Simulation summary

At the r2SCAN level, the (010) surface of Li2W2O7 (P-1) shows a specific surface energy of 0.40 J/m^2.
According to HSE06+D3, Ge3As2Te6 (R-3m, #166) has a net spin moment of 0.00 μB/atom.
According to r2SCAN, V6CoRh (Pm-3, #200) (remark: the magnetic order is undecided) has a net spin moment of 0.00 μB/atom.
At the PET-MAD level, the (11-20) surface of CdAlSbS (R3m) shows an E_ads(H2O, molecular) (MLIP energies and geometries) of -1.07 eV.
At the r2SCAN level, CuSb (P63/mmc) shows a bulk modulus B_0 of 93 GPa.
According to r2SCAN, YTiNbO6 (P2_1/c, #14) has a mass per unit volume of 5.12 g cm⁻³, an energy relative to competing phases of 7 meV per atom and a cohesive energy (E_coh) of 7.00 eV/atom.
At the r2SCAN+U level, Cu32Cd15ZnO64 (I-4, #82) shows a cell volume per atom of 10.6 Å^3/atom.
According to r2SCAN, SmNb2N4 (Cmcm, #63) has a shear modulus G of 151 GPa and an E of 377 GPa.
At the derived from r2SCAN, and from the RPA on the lowest face (on RPBE's orbitals, with r2SCAN's relaxation) level, aluminum antimonate (AlSbO4) (Cmmm, #65) shows a K_Ic (Griffith, RPA) of 0.743 MPa √m.
At the r2SCAN level, HfNbSi (P4/nmm, #129) shows a shear modulus G of 52 GPa and an E of 141 GPa.
According to r2SCAN, Sc5ZrN6 (C2/m, #12) has a formation energy per atom of -2.18 eV/atom.
According to r2SCAN, Pt5GaP (001) (P4/mmm, #123) has a r²SCAN ΔE_ads(O) of 0.203 eV, a *OOH adsorption energy ΔE from r2SCAN of 3.02 eV and a ΔE(O*) − ΔE(OOH*) computed with r2SCAN of -2.82 eV.